{"formula": "ordered InTe0.5Se0.25S0.25", "sg": "R3m, No. 160", "case": "+2.25% equibiaxial strain in (0001)", "xc": "HSE06+D3", "volume [Å³/atom]": 33}
{"formula": "Ga2N7Sc3Y2", "sg": "R3m, No. 160", "xc": "hybrid DFT (HSE06)", "calculated band gap [eV]": 1.4}